crystal; space group; functional; result
MgAg2Ga6 intermetallic; P6/mmm, #191; r²SCAN; "Ag 4d contribution to N(EF) in states per eV per Ag atom 0.071; Ga 4s contribution to N(EF) in states per eV per Ga atom 0.11; Ga 4p contribution to N(EF) in states per eV per Ga atom 0.33"
yttrium osmium oxide YOs3O9; P2_1/m, #11; r²SCAN; "hole effective mass at 2° from [101] 1.9 m_0; hole effective mass along [010] 3.3 m_0; hole effective mass at 23° from [10−1] 34 m_0"
Sc3SbTe2; C2/c, #15; r2SCAN+rVV10; "Sc 3d electron count per atom (filled states) 1.9; mean energy of the filled scandium 3d states measured from the Fermi level -2.83 eV; Sb 5s electron count per atom (filled states) 1.6; mean energy of the filled antimony 5s states measured from the Fermi level -10.24 eV; Sb 5p electron count per atom (filled states) 4.1; mean energy of the filled antimony 5p states measured from the Fermi level -3.26 eV"
sodium magnesium rhodium oxide Na2MgRh2O6; C2/m, #12; r²SCAN; "Drude plasma energy ħΩ_p 0.47 eV; rms band velocity at the Fermi level 1.00 ×10⁵ m/s; product of electrical resistivity ρ and carrier mean free path λ 252 ×10⁻¹⁶ Ω m²; smallest principal plasma frequency 0.02 eV; highest plasma frequency ωp in any direction 0.67 eV; resistivity–mean free path product along the best axis 131 ×10⁻¹⁶ Ω m²"